Calculated properties

wurtzite GaN (space group P6₃mc, No. 186), Mn–vacancy defect pair (Mn(Ga)–V(N)), charge -1, spin 2, about C1 symmetry, nucleus: Ga with 3 N at 1.95 to 1.98 Å, 2.83 Å from the atom with the most spin; r2SCAN on HSE06 geometries (remark: may be spin-contaminated; the isotropic part lacks core polarization; in a test radical the isotropic part was over 25% off the all-electron value); ⁶⁹Ga isotropic hyperfine coupling -49.4 MHz; ⁶⁹Ga anisotropic hyperfine parameter b (A∥ = a + 2b) -2.92 MHz
β-Ga₂O₃, Cl–Zn defect pair (Cl(O)–Zn(Ga)), charge +1, spin 1/2, on the Ga site with 4 O at a mean 1.84 Å and the O site with 3 Ga at a mean 1.91 Å, about C1 symmetry, nucleus: Ga with 4 O at 1.82 to 1.90 Å, 1.9 Å from the atom with the most spin; PBEsol on HSE06 geometries (remark: the isotropic part lacks core polarization); ⁶⁹Ga isotropic hyperfine coupling -45.8 MHz; ⁶⁹Ga anisotropic hyperfine parameter b (A∥ = a + 2b) -1.19 MHz